Lu2BiO2 (I4/mmm), Bi and Lu on each other's sites, charge: 0 | r2SCAN | swap energy ΔE_swap for two nearby atoms: 7.60 eV
BaSr₄O₅ (C2/m, #12), interchange of one Ba atom and one Sr atom, charge: 0 | r2SCAN | swap energy ΔE_swap for two nearby atoms: 0.06 eV
CdSiAsP (I2₁2₁2₁, #24), interchange of one Cd atom and one Si atom, charge: 0 | r2SCAN | swap energy ΔE_swap for two nearby atoms: 1.81 eV
LaCuOS (lanthanum copper oxysulfide) (P4/nmm, #129), interchange of one Cu atom and one La atom, charge: 0 | r2SCAN | swap energy ΔE_swap for two nearby atoms: 6.51 eV
AgTaS₃ (Cmcm, #63), interchange of one Ag atom and one Ta atom, charge: 0 | r2SCAN | swap energy ΔE_swap for two nearby atoms: 5.18 eV
YCoC₂ (Amm2, #38), interchange of one Co atom and one Y atom, charge: 0 | r2SCAN | swap energy ΔE_swap for two nearby atoms: 7.17 eV
orthorhombic yttrium orthoferrite (Pnma, #62), interchange of one Fe atom and one Y atom, charge: 0 | r²SCAN+U | swap energy ΔE_swap for two nearby atoms: 2.59 eV
SrO₂ (strontium peroxide) (I4/mmm, #139), interchange of one O atom and one Sr atom, charge: 0 | r2SCAN (remark: ends as another defect, in which an exchanged atom lies far from the site that it was given) | swap energy ΔE_swap for two nearby atoms: 6.96 eV
NbVP (Pnma, #62), interchange of one Nb atom and one V atom, charge: 0 | r2SCAN | swap energy ΔE_swap for two nearby atoms: 1.09 eV
6H-zinc sulfide, interchange of one S atom and one Zn atom, charge: 0 | r2SCAN (remark: ends as another defect, in which an exchanged atom lies far from the site that it was given) | swap energy ΔE_swap for two nearby atoms: 7.63 eV
Ir₃Si₂ (P3̄m1, #164), interchange of one Ir atom and one Si atom, charge: 0 | r2SCAN | swap energy ΔE_swap for two nearby atoms: 4.41 eV
ErMn₁₂ (I4̄m2, #119), interchange of one Er atom and one Mn atom, charge: 0 | r2SCAN | swap energy ΔE_swap for two nearby atoms: 2.59 eV